bare Ti(0001) surface, Si atom (in C5H14NSi; bonded to N and 3 C) of reacted SiMe3(NMe2) (split into C5H14NSi (on Ti) and H (on Ti)), areal coverage of 0.84 per square nanometer
functional: RPBE ΔSCF on r²SCAN+rVV10 geometries
remark: not checked against measurements; other products may be lower
core-level Si 2p3/2 binding-energy shift (relative to Si bonded to N and 3 C in gaseous SiMe3(NMe2), after adding the adsorbate-free surface's work function): -0.13 eV

amorphous ZrF₄ model, ligand transfer F* + SiCl2(CH3)2 → Cl* + SiFCl(CH3)2, which hands Cl to a top Zr atom (originally bonded to 6 F), cell area 1.39 nm²
functional: rev-vdW-DF2//r²SCAN+rVV10
remark: not checked against measurements; one site of one small amorphous model
pre-reaction adsorption energy, negative for a bound state: -0.42 eV
E_rxn, isolated reactants to isolated products: -0.15 eV
E(adsorbed products) − E(separated reactants): -0.63 eV
desorption energy of the product molecule: 0.48 eV

hydroxylated α-Al2O3(0001), with 15.3 bridging OH per nm², C atom (in C6H14AlO2; bonded to 3 H and C; one of 4 alike) of the adsorbed product of the step O-H* + Al(OiPr)3 → O-Al(OiPr)2* + iPrOH, coverage 0.73 per nm²
functional: r²SCAN on r²SCAN+rVV10 geometries
remark: the product may have lower forms
ground-state Bader charge of C: 0.04 e
Bader charge of C with the core hole (hole charge included): -1.09 e
adsorbate's uptake of Bader electrons in response to core ionisation (overstates the charge transfer): 0.08
CLS_max − CLS_min for C 1s over like atoms (initial state): 0.45 eV

NH₂-terminated α-cristobalite SiO₂(101) at 4.9 NH₂ nm⁻², etch step (*O)2SiF2 + HF(g) → (*O)SiF3 + *OH (HF breaking the Si-O back bond, with a neighbouring group of the surface as the proton's relay; once the site has reacted with 1 HF), in-plane cell area of 1.63 nm²
functional: r²SCAN+rVV10
remark: the surface is metastable, as it has a lower form; charges from the smooth valence density
sum of the Bader charges of the atoms from the gas phase (products adsorbed): -0.37 e

first transition state in the aqueous oxidation of the Ge-H bond of Ge(GeH3)F2-H (a cluster model of germanium) by peracetic acid, 3 further explicit waters, etchant at 1 mol/L, multistep oxidation; at this point: Ge-O forms and H transfer
functional: ωB97M-V/SMD//B3LYP-D4
Ge-H WBO (bond to leaving group): 0.90
IAO partial charge of the central Ge: 1.12 e
intrinsic atomic orbital (IAO) charge of the departing hydrogen: -0.10 e
WBI of the forming Ge–O bond: 0.27

I2* → 2 I* on Al/Ni-terminated NiAl(110)
functional: harmonic transition-state theory on optB88-vdW//rev-vdW-DF2
remark: the same calculation in rev-vdW-DF2 missed its lab check on barriers; no saddle, as the path falls straight to the products; a reactant or product has no intact minimum
300 °C reverse rate constant per site at unit coverages, log10(k/s⁻¹): -3.5

Li and Ta co-doped wurtzite GaN (16.7% and 16.7% of cation sites, respectively), fully relaxed, single Ga₃₂Li₈Ta₈N₄₈ SQS, single domain
functional: LDA
remark: the same calculation in r2SCAN+rVV10 missed its lab check; the gap is narrow, which makes responses unsure; functionals disagree widely
d33: 12.4 pm/V
effective piezoelectric coefficient d33,f of a clamped film along c: 8.42 pm/V

GaAl3P4 (P-43m), Li on Ga's site, an ordered alloy, with the pure elements as reservoirs
functional: HSE06
remark: not checked against measurements
defect formation energy with EF halfway between the VBM and CBM: 1.74 eV
lowest-formation-energy charge state at midgap: -2 e
formation energy E_f of the defect with charge +4 for a Fermi level at the top of the valence band: 2.14 eV
formation energy E_f of the defect with charge 0 for a Fermi level at the top of the valence band: 2.76 eV
formation energy E_f of the defect with charge -2 for a Fermi level at the top of the valence band: 4.05 eV